Computed values

Q: What does DFT (r2SCAN) give for a sheet of AgGaP2S6 (C2) (2 layers)?
A: The VBM depth below vacuum is 6.01 eV.

Q: What does DFT (r2SCAN) give for the (100) surface of In3Ga2As2Sb3 (I-4m2) (8.7 Å film)?
A: The VBM depth below vacuum is 4.70 eV.

Task: estimate the MGGAC result for RbNdS2(11-20) surface (R-3m, No. 166) (4.1 Å film).
Answer: VBM depth below vacuum 5.15 eV

Task: estimate the DFT (LDA) result for the (100) surface of GaAl4N5 (I-4) (3.5 Å film).
Answer: VBM depth below vacuum 5.74 eV

Task: estimate the DFT (LDA) result for Ba2SrS3(10-10) surface (P-3m1, No. 164) (15.2 Å film).
Answer: VBM depth below vacuum 3.96 eV

Q: What does HISS give for the (010) surface of Ga2Al3As4Sb (Imm2) (8.2 Å film)?
A: The VBM depth below vacuum is 5.55 eV.

Task: estimate the r²SCAN+rVV10 result for half-Heusler NaCdAs(110) surface (18.4 Å film).
Answer: VBM depth below vacuum 3.76 eV

Task: estimate the HSEsol result for a (010) thin film of Ca2MnO4 (about 14 Å thick (on the ordered crystal's own axes), with Mg for the outermost Ca).
Answer: VBM depth below vacuum 7.18 eV

Task: estimate the sX-LDA result for ordered In0.5Al0.5P0.5As0.5(010) surface (Cm, No. 8) (6.1 Å film).
Answer: VBM depth below vacuum 5.77 eV

Task: estimate the DFT (LDA) result for a nanosheet of ordered Hf0.5Zr0.5S0.5Se1.5 (Cm, No. 8) (3 layers).
Answer: VBM depth below vacuum 5.89 eV

Q: What does DFT (LDA) give for a sheet of Ge4SeSTe2 (remark: doubtful)?
A: The VBM depth below vacuum is 4.43 eV.

Task: estimate the DFT (r2SCAN) result for Ba2AgAuAs2(11-20) surface (P-6m2, No. 187) (9.1 Å film).
Answer: VBM depth below vacuum 3.44 eV

Task: estimate the TASK result for ordered SrAuP0.5As0.5(11-20) surface (P-6m2, No. 187) (6.6 Å film).
Answer: VBM depth below vacuum 3.64 eV

Q: What does r²SCAN+D3(BJ) give for a nanosheet of Sr2CaI6 (C2/m, No. 12) (2 layers)?
A: The VBM depth below vacuum is 7.04 eV.

Q: What does DFT (r2SCAN) give for a Pb substitutional on Sn (Pb_{Sn}) in a sheet of Sn2HfF8 (1 in 8) (remark: doubtful)?
A: The VBM depth below vacuum is 6.56 eV.

Task: estimate the DFT (r2SCAN) result for a nanosheet of InSb3S6 (Cmc21, No. 36) (2 layers).
Answer: VBM depth below vacuum 6.03 eV